DFT (r2SCAN) predicts that Cu2MgO4 (I41/a, no. 88) (temperature: 300 K) has a lattice thermal conductivity κL in the a direction of 6.3 W m⁻¹ K⁻¹, a phonon thermal conductivity along b of 6.3 W m⁻¹ K⁻¹ and a lattice thermal conductivity along the c axis of 5.8 W m⁻¹ K⁻¹.
DFT (r2SCAN) predicts that K2AlF5 (P4/mmm, no. 123) (remark: without LO-TO splitting) has a highest phonon wavenumber at q = 0 (without LO–TO splitting) of 638 1/cm.
DFT (r2SCAN) gives Zr2SnC MAX phase an average phonon frequency of the Zr atoms of 193 1/cm, an average phonon frequency of the Sn atoms of 111 1/cm and an average phonon frequency of the C atoms of 525 1/cm.
r²SCAN and PBEsol+U predicts that Ba3V2O3S4 (P63, no. 173) has a k²_max (thickness-shear mode) of 1.6 %, a maximum e31,f of 0.35 C m⁻² and an energy harvesting figure of merit in the optimum orientation of 0.7 GPa.
r²SCAN + spin-orbit coupling predicts that KCuO (I4/mmm, no. 139) (remark: The undoped crystal's own electrons and holes change the coefficient by 10 μV/K or more up to 10¹⁸ per cm³ at 900 K, and the second set's often at heavier doping and lower temperature too. Those values hang on the gap, and on giving electrons and holes the same relaxation time. r2SCAN usually makes a gap too narrow; The holes are so heavy that they may hop rather than move in bands, which the calculation assumes) has an intrinsic carrier concentration ni at T = 900 K of 2.4e+16 per cm³.
DFT (r2SCAN) predicts that Sr3MgGe2 (Ibam, no. 72) has an average phonon frequency of the Sr atoms of 99 1/cm, an average phonon frequency of the Mg atoms of 199 1/cm and an average phonon frequency of the Ge atoms of 121 1/cm.
HSE06 + spin-orbit coupling gives free carriers (electrons) in Sr2CaP2 (Cmc21, no. 36) a highest power factor normalised by the relaxation time at 300 K of 6.9 ×10¹⁰ W/(m K² s), a highest power factor normalised by the relaxation time at 600 K of 19 ×10¹⁰ W/(m K² s) and a highest power factor normalised by the relaxation time at 900 K of 30 ×10¹⁰ W/(m K² s).
DFT (r2SCAN) gives AgPtF5 (C2/c, no. 15) a ν of the strongest IR band of 560 1/cm, an intensity of the strongest IR band of 325 km/mol, a total intensity of the IR-active modes of 1162 km/mol and a highest polar LO phonon frequency of 601 1/cm.